Computed values

r²SCAN predicts that S substituting for N (site 1 of 8) in InGaAl2N4 (Cm) (1 in 16) has an a-axis lattice constant of 12.05 Å, a length of lattice vector b of 3.270 Å, a c-axis lattice parameter of 11.43 Å, an avg. dopant–NN distance (4 neighbors) of 2.291 Å and a volumetric strain based on volume per atom of 4.611 %.
PBE+D3(BJ) predicts that LiTi3Se6 (P-3m1) has an a-axis lattice constant of 3.514 Å and a c-axis lattice parameter of 18.11 Å.
PBE predicts that As_Te in LaTeF (P4/nmm) (substituted fraction x = 1/8) has an a-axis lattice constant of 4.271 Å, a c-axis lattice parameter of 7.747 Å, an avg. dopant–NN distance (13 neighbors) of 3.454 Å and a volumetric strain based on volume per atom of -1.334 %.
PBEsol predicts that MgNi2O3 (P-3m1) has an a-axis lattice constant of 2.958 Å, a c-axis lattice parameter of 7.002 Å, a crystal density of 5.935 g/cm3, an average nearest-neighbor distance ⟨d_NN⟩ of 2.065 Å and a minimum interatomic distance of 2.055 Å.
PBE predicts that RbMoRuAs2 (I-4m2) has an a-axis lattice constant of 3.892 Å, a c-axis lattice parameter of 15.50 Å, a crystal density of 6.116 g/cm3, an average nearest-neighbor distance ⟨d_NN⟩ of 2.743 Å and a minimum interatomic distance of 2.541 Å.
PBEsol gives BePbAs2 (R3m) an a-axis lattice constant of 4.000 Å, a c-axis lattice parameter of 20.02 Å, a crystal density of 6.570 g/cm3, an average nearest-neighbor distance ⟨d_NN⟩ of 2.395 Å and a mean shortest distance from As to any other atom of 2.306 Å.
PBE gives Bi_Te in ordered Cd0.25Hg0.75Se0.5Te0.5 (Cmm2) (substituted fraction x = 1/8) an a-axis lattice constant of 9.096 Å, a length of lattice vector b of 9.097 Å, a c-axis lattice parameter of 6.521 Å, an avg. dopant–NN distance (4 neighbors) of 2.862 Å and a volumetric strain based on volume per atom of 0.371 %.
r²SCAN gives trimolybdenum silicide (Fm-3m) an a-axis lattice constant of 6.177 Å.